Calculated properties

compound & space group & system & theory & remark & result \\
\hline
PtNi3Ge4 & Pm & - & PBEsol & - & average DOS within approximately ±0.2 eV of the Fermi level 0.356 states/eV per atom \\
TaSSe & - & sheet & optB88-vdW & - & average DOS within approximately ±0.2 eV of the Fermi level 0.851 states/eV per atom; average in-plane Young's modulus of the sheet 99.75 N/m \\
AuAg3 & P63/mmc & - & PBE+D4 & doubtful & average DOS within approximately ±0.2 eV of the Fermi level 0.305 states/eV per atom \\
GeSiCSn & Pmm2, No. 25 & - & PBE & - & average DOS within approximately ±0.2 eV of the Fermi level 0.333 states/eV per atom; average band velocity magnitude at E$_F$ 7.513 10⁵ m/s \\
TaSi & Fm-3m, No. 225 & - & WC & - & average DOS within approximately ±0.2 eV of the Fermi level 0.577 states/eV per atom; average band velocity magnitude at E$_F$ 6.577 10⁵ m/s \\
YLuPBi & R3m, No. 160 & - & r2SCAN & - & average DOS within approximately ±0.2 eV of the Fermi level 0.208 states/eV per atom; average band velocity magnitude at E$_F$ 6.184 10⁵ m/s \\
NbNBr & Pmn2$_1$, No. 31 & - & LDA & - & average DOS within approximately ±0.2 eV of the Fermi level 0.455 states/eV per atom \\
ScHf2Nb & Pmm2 & +1.5% biaxial strain in the (001) plane & rSCAN & - & average DOS within approximately ±0.2 eV of the Fermi level 0.823 states/eV per atom; average band velocity magnitude at E$_F$ 3.171 10⁵ m/s \\
ordered In$_{0.4}$Ga$_{0.6}$Sb & R3m, No. 160 & - & PBEsol & doubtful & average DOS within approximately ±0.2 eV of the Fermi level 0.027 states/eV per atom \\
GeWSe$_4$ & P2/m, No. 10 & - & vdW-DF & - & average DOS within approximately ±0.2 eV of the Fermi level 0.336 states/eV per atom \\
TiAg$_3$ & Pm-3m, No. 221 & - & PBE & - & average DOS within approximately ±0.2 eV of the Fermi level 1.383 states/eV per atom; average band velocity magnitude at E$_F$ 2.441 10⁵ m/s; near-E$_F$ spin polarization 56.72 %; Voigt–Reuss–Hill shear modulus 16.88 GPa; Young's modulus (Voigt–Reuss–Hill average) 47.73 GPa; elastic stiffness constant C$_{11}$ 97.98 GPa \\
CuVSSe & Pmm2 & -0.5% biaxial strain in the (001) plane & AM05 & - & average DOS within approximately ±0.2 eV of the Fermi level 0.448 states/eV per atom; average band velocity magnitude at E$_F$ 2.469 10⁵ m/s; near-E$_F$ spin polarization 99.84 %; largest atomic spin magnetic moment 1.881 Bohr magnetons \\